DFT results

schafarzikite (FeSb2O4) | GGA-PBE (remark: the highest of several in any direction) | long-wavelength LO phonon frequency ωLO: 657 cm^-1
tarapacaite (potassium chromate(VI)) | revPBE+D3 (remark: the highest of several in any direction) | long-wavelength LO phonon frequency ωLO: 955 cm^-1
stibnite (antimony sulfide) | HSE (remark: the highest of several in any direction) | long-wavelength LO phonon frequency ωLO: 364 cm^-1
zircon-type lutetium orthovanadate (#141) | LDA (remark: the highest of several in any direction) | long-wavelength LO phonon frequency ωLO: 977 cm^-1
pyrochlore yttrium dititanate (#227) | B3LYP (remark: the highest of several) | long-wavelength LO phonon frequency ωLO: 731 cm^-1
tetragonal tungsten(VI) oxytetrachloride (WOCl4) (#79) | PBE+U (remark: the highest of several in any direction) | long-wavelength LO phonon frequency ωLO: 882 cm^-1
tetragonal barium molybdate | r²SCANh (remark: the highest of several in any direction) | long-wavelength LO phonon frequency ωLO: 930 cm^-1
double perovskite cesium sodium iron chloride (#225) | BLYP (remark: the highest of several) | long-wavelength LO phonon frequency ωLO: 242 cm^-1
BiCu3S3 (P212121) | r²SCAN+D4 (remark: the highest of several in any direction) | long-wavelength LO phonon frequency ωLO: 355 cm^-1
rutile ZnF2 (P42/mnm) | r²SCAN0 (remark: the highest of several in any direction) | long-wavelength LO phonon frequency ωLO: 521 cm^-1
wolframite-type magnesium tungsten oxide (#13) | PBE+D3 (remark: the highest of several in any direction) | long-wavelength LO phonon frequency ωLO: 897 cm^-1
cassiterite (stannic oxide) | revPBE+D3 (remark: the highest of several in any direction) | long-wavelength LO phonon frequency ωLO: 709 cm^-1
orthorhombic sodium nitrite (NaNO2) (#44) | HSE (remark: the highest of several in any direction) | long-wavelength LO phonon frequency ωLO: 1475 cm^-1
spinel silver(I) molybdate | r²SCAN+D3 (remark: D3 may have made this false; the highest of several) | long-wavelength LO phonon frequency ωLO: 866 cm^-1
huebnerite manganese(II) tungstate | PBEsol+U, on the crystal relaxed again in that, with a U of 3.9 eV on Mn and 6.2 eV on W (remark: the highest of several in any direction) | long-wavelength LO phonon frequency ωLO: 869 cm^-1
calcite-type ferric borate | GGA-PBEsol (remark: the highest of several in any direction) | long-wavelength LO phonon frequency ωLO: 1258 cm^-1
rock-salt europium(II) sulfide (#225) | revPBE (remark: the same as its TO mode, since it is a metal in this method) | long-wavelength LO phonon frequency ωLO: 180 cm^-1 [lab value: zone-centre LO phonon = 33 meV (approximate value)]
orthorhombic terbium manganite (TbMnO3) (#62) | PBEsol+U, on the crystal relaxed again in that, with a U of 3.9 eV on Mn (remark: the highest of several in any direction) | long-wavelength LO phonon frequency ωLO: 671 cm^-1
LiNiPO4 (Pnma) | RPBE (remark: the highest of several in any direction) | long-wavelength LO phonon frequency ωLO: 1090 cm^-1
perovskite potassium copper trifluoride (#140) | HSEsol (remark: the highest of several in any direction) | long-wavelength LO phonon frequency ωLO: 570 cm^-1
CdSiP2 (I-42d) | HSEsol (remark: the highest of several in any direction) | long-wavelength LO phonon frequency ωLO: 522 cm^-1
layered LCO (#166) | HSEsol (remark: the highest of several in any direction) | long-wavelength LO phonon frequency ωLO: 754 cm^-1
monoclinic GaTe (C2/m) | GGA-PBE (remark: the highest of several in any direction) | long-wavelength LO phonon frequency ωLO: 261 cm^-1
Na2IrO3 (C2/m) | PBE0 (remark: the highest of several in any direction) | long-wavelength LO phonon frequency ωLO: 628 cm^-1
chalcopyrite CuGaS2 (I-42d) | PBE0 (remark: the highest of several in any direction) | long-wavelength LO phonon frequency ωLO: 399 cm^-1
calomel (mercury(I) chloride) | r²SCAN+D4 (remark: the highest of several in any direction) | long-wavelength LO phonon frequency ωLO: 279 cm^-1
mcconnellite (cuprous chromite) | PBEsol+U, on the crystal relaxed again in that, with a U of 2.8 eV on Cr (remark: the highest of several in any direction) | long-wavelength LO phonon frequency ωLO: 744 cm^-1
pyrochlore neodymium zirconate | r²SCAN+rVV10 (remark: the highest of several) | long-wavelength LO phonon frequency ωLO: 674 cm^-1
rhombohedral bismuth(III) telluride (#166) | r²SCAN (remark: the highest of several in any direction) | long-wavelength LO phonon frequency ωLO: 142 cm^-1
TbPO4 (I41/amd) | GGA-PBEsol (remark: the highest of several in any direction) | long-wavelength LO phonon frequency ωLO: 1158 cm^-1
zero-dimensional perovskite tetracesium lead hexabromide | HSE06+D3 (remark: the highest of several in any direction) | long-wavelength LO phonon frequency ωLO: 133 cm^-1
tetragonal sodium thioantimonate | r²SCAN+D3 (remark: the highest of several in any direction) | long-wavelength LO phonon frequency ωLO: 406 cm^-1